AM05 gives Hf₃InN₄ (Pm3̄m, No. 221) an electronic DOS in a window of about ±0.2 eV centered on the Fermi energy of 0.317 states/eV per atom. rSCAN gives In₃NSb₂ (P3m1, No. 156) an electronic DOS in a window of about ±0.2 eV centered on the Fermi energy of 0.206 states/eV per atom. DFT-PBE predicts that L10 CoPt has an electronic DOS in a window of about ±0.2 eV centered on the Fermi energy of 1.139 states/eV per atom, an average v_F of 3.794 10⁵ m/s, a spin polarisation near the Fermi level of -64.51 %, a Voigt–Reuss–Hill shear modulus of 108.8 GPa, an E_Hill of 280.1 GPa and a c11 of 424.1 GPa. When CoPt (phase not stated) is measured, the Young's modulus is 196.13 GPa (tempered after quenching, partly ordered). DFT-PBE predicts that La₃TiO₆ (P3m1, No. 156) has an electronic DOS in a window of about ±0.2 eV centered on the Fermi energy of 0.267 states/eV per atom, a spin polarisation near the Fermi level of 99.99 % and a maximum site-projected spin moment of 0.859 Bohr magnetons. DFT-PBEsol predicts that fcc Ni has an electronic DOS in a window of about ±0.2 eV centered on the Fermi energy of 1.663 states/eV per atom, an average v_F of 2.838 10⁵ m/s, a spin polarisation near the Fermi level of -79.33 %, a Voigt–Reuss–Hill shear modulus of 106.5 GPa, an E_Hill of 276.4 GPa and a c44 of 146.4 GPa. As measured, it has a shear modulus of 78.5 GPa (fcc), a Young's modulus of 215 GPa (purity above 98%) and a C44 of 125 GPa (single crystal, 300 K). rev-vdW-DF2 predicts that InAuSe (Cmme, No. 67) has an electronic DOS in a window of about ±0.2 eV centered on the Fermi energy of 0.211 states/eV per atom. DFT-r2SCAN predicts that Mn₂AlC₂ (Cmmm, No. 65) (on the lattice of Mn2AlB2) has an electronic DOS in a window of about ±0.2 eV centered on the Fermi energy of 0.388 states/eV per atom, a spin polarisation near the Fermi level of -11.53 % and a maximum site-projected spin moment of 1.894 Bohr magnetons. rVV10 gives PdNiSi (P6̄2m, No. 189) (+1% biaxial strain in the (11-20) plane) an electronic DOS in a window of about ±0.2 eV centered on the Fermi energy of 0.252 states/eV per atom. DFT-PBEsol predicts that SbO2 (Fm-3m) has an electronic DOS in a window of about ±0.2 eV centered on the Fermi energy of 0.479 states/eV per atom, an average v_F of 3.810 10⁵ m/s and a total energy with respect to the C2/c structure of 361.4 meV per atom. revTPSS gives D022 VPd3 (I4/mmm) (on the lattice of TaPd3) an electronic DOS in a window of about ±0.2 eV centered on the Fermi energy of 0.827 states/eV per atom, an average v_F of 3.079 10⁵ m/s, a spin polarisation near the Fermi level of 38.20 % and a maximum site-projected spin moment of 0.805 Bohr magnetons. vdW-DF-cx gives Ni₂Cu₃Al₃ (C2/m, No. 12) an electronic DOS in a window of about ±0.2 eV centered on the Fermi energy of 0.343 states/eV per atom. DFT-PBEsol predicts that TaNbCrC3 (Imm2) (on the lattice of TaNbWC3) has an electronic DOS in a window of about ±0.2 eV centered on the Fermi energy of 0.390 states/eV per atom, a spin polarisation near the Fermi level of 19.55 %, a maximum site-projected spin moment of 2.113 Bohr magnetons, a free-carrier plasma energy averaged over all directions of 4.469 eV and a bulk resistivity × MFP, directional mean of 14.43 10⁻¹⁶ Ω m². DFT-PBE predicts that fcc Sc has an electronic DOS in a window of about ±0.2 eV centered on the Fermi energy of 1.856 states/eV per atom and an average v_F of 2.666 10⁵ m/s. DFT-PBEsol gives AlCd₂ (I4/mmm, No. 139) (on the lattice of AlAu2) an electronic DOS in a window of about ±0.2 eV centered on the Fermi energy of 0.376 states/eV per atom. DFT-PBE gives Co₃Pt₂Cu₃ (P4mm, No. 99) an electronic DOS in a window of about ±0.2 eV centered on the Fermi energy of 0.867 states/eV per atom, a spin polarisation near the Fermi level of -53.80 % and a maximum site-projected spin moment of 1.774 Bohr magnetons. DFT (LDA) gives HfZr2VN4 (Pmm2) an electronic DOS in a window of about ±0.2 eV centered on the Fermi energy of 0.478 states/eV per atom and a maximum site-projected spin moment of 0.036 Bohr magnetons. DFT-PBE gives Li₄CaZnSn₂ (R3̄m, No. 166) an electronic DOS in a window of about ±0.2 eV centered on the Fermi energy of 0.310 states/eV per atom. LDA+U predicts that CeZnCuO₄ (I4mm, No. 107) (on the lattice of CeCdCuO4) has an electronic DOS in a window of about ±0.2 eV centered on the Fermi energy of 0.171 states/eV per atom. DFT-PBE gives ordered Si₂.₅Ge₀.₅C₂ (R3m, No. 160) (remark: doubtful) an electronic DOS in a window of about ±0.2 eV centered on the Fermi energy of 0.150 states/eV per atom. r2SCAN+D4 gives HgGa₅ (P6̄m2, No. 187) an electronic DOS in a window of about ±0.2 eV centered on the Fermi energy of 0.366 states/eV per atom. DFT-PBE predicts that L21 MnFe₂Al (remark: not the ground state; doubtful) has an electronic DOS in a window of about ±0.2 eV centered on the Fermi energy of 0.366 states/eV per atom and a spin polarisation near the Fermi level of 79.15 %. DFT (LDA) gives Ti₆SnSb (P6̄m2, No. 187) (at 7.5 GPa) an electronic DOS in a window of about ±0.2 eV centered on the Fermi energy of 1.103 states/eV per atom. DFT-PBEsol gives FeMn2CSn (P4/mmm) (+1.5% uniaxial strain along [100]) an electronic DOS in a window of about ±0.2 eV centered on the Fermi energy of 0.881 states/eV per atom, a spin polarisation near the Fermi level of -17.23 % and a maximum site-projected spin moment of 1.563 Bohr magnetons. DFT-PBEsol predicts that TiCoAl₂ (Pmn2₁, No. 31) has an electronic DOS in a window of about ±0.2 eV centered on the Fermi energy of 0.586 states/eV per atom. DFT-r2SCAN gives Nb₅Se₄ (I4/m, No. 87) an electronic DOS in a window of about ±0.2 eV centered on the Fermi energy of 0.513 states/eV per atom. revTPSS predicts that CoCu₂Al (P2/m, No. 10) has an electronic DOS in a window of about ±0.2 eV centered on the Fermi energy of 0.543 states/eV per atom and an average v_F of 3.924 10⁵ m/s. r2SCAN+rVV10 predicts that NbWTe₄ (P6̄m2, No. 187) has an electronic DOS in a window of about ±0.2 eV centered on the Fermi energy of 0.526 states/eV per atom. DFT (LDA) predicts that a sheet of Y2C2IBr (remark: doubtful: the k-mesh, or the interpolation on it, may be too coarse) has an electronic DOS in a window of about ±0.2 eV centered on the Fermi energy of 0.302 states/eV per atom. rev-vdW-DF2 predicts that PbSiSb2 (R3m) has an electronic DOS in a window of about ±0.2 eV centered on the Fermi energy of 0.300 states/eV per atom and an average v_F of 5.116 10⁵ m/s. DFT (LDA) gives In₂NAs (P3m1, No. 156) an electronic DOS in a window of about ±0.2 eV centered on the Fermi energy of 0.186 states/eV per atom and an average v_F of 3.905 10⁵ m/s. DFT (LDA) predicts that fluorite-type CoSi₂ (Fm3̄m, No. 225) (+1% uniaxial strain along [111]) has an electronic DOS in a window of about ±0.2 eV centered on the Fermi energy of 0.335 states/eV per atom, an average v_F of 7.569 10⁵ m/s, a strain-induced change in total energy of 0.829 meV per atom and a longitudinal stress in uniaxial tension (+) or compression (−) of 2.275 GPa. DFT-PBEsol gives ordered W₀.₅Mo₀.₅N (Imm2, No. 44) an electronic DOS in a window of about ±0.2 eV centered on the Fermi energy of 0.419 states/eV per atom.